Simulation summary

Task: estimate the SOGGA result for Zn2Cd2SeS2Te (Cm) (remark: doubtful: it includes the strain energy of another functional's geometry).
Answer: energy of mixing from Zn4SeS2Te and Cd4SeS2Te in the Cm structure 3.372 meV/atom